{"formula": "monoclinic HfO2", "sg": "P21/c", "case": "substitutional Y impurity at the Hf site, charge +1, spin 1, about C1 symmetry, nucleus: O with 3 Hf at 2.04 to 2.16 Å, 2.7 Å from the atom with the most spin", "xc": "HSE06 hybrid DFT", "remark": "a lower, rearranged state exists", "¹⁷O isotropic hyperfine coupling constant [MHz]": -6.44, "¹⁷O anisotropic HFCC A_aniso (A∥ = A_iso + 2A_aniso) [MHz]": -6.31, "nuclear quadrupole coupling constant of ¹⁷O [MHz]": -1.38, "EFG asymmetry parameter η": 0.62, "site spin magnetisation (Voronoi-cell integration) [electrons]": 0.073, "integrated s spin density inside the atomic PAW sphere [electrons]": 0.002}
{"formula": "alpha-quartz SiO2", "case": "complex formed by a substitutional B impurity at the Si site and H at an interstitial site, charge -1, spin 1/2, about C1 symmetry, nucleus: O with 2 Si at 1.60 to 1.63 Å, 2.35 Å from the atom with the most spin", "xc": "DD-PBE0 on HSE06 geometries", "remark": "this charge is never the stable one", "¹⁷O isotropic hyperfine coupling constant [MHz]": -28.1, "¹⁷O anisotropic HFCC A_aniso (A∥ = A_iso + 2A_aniso) [MHz]": -3.93, "nuclear quadrupole coupling constant of ¹⁷O [MHz]": -5.82, "site spin magnetisation (Voronoi-cell integration) [electrons]": 0.022}